First-principles data

| Crystal | Symmetry | System | Functional | Remark | Result |
|---|---|---|---|---|---|
| Hf₂FePdSb₂ | I4̄2d, #122 | - | GGA-PBEsol | - | electron effective mass 0.93 m0 |
| Cu₂SiSSe₂ | Cmc2₁, #36 | - | HSE | - | theoretical band gap E_g 1.98 eV |
| Mg2PbF6 | P-31m | - | GGA-PBEsol | - | E_f -3.15 eV atom⁻¹ |
| ScZr₅N₆ | C2/m, #12 | C_N defect (site 1 of 2), sublattice concentration 1/18 | DFT-LDA | doubtful: it includes the strain energy of another functional's geometry | substitution energy 2.52 eV |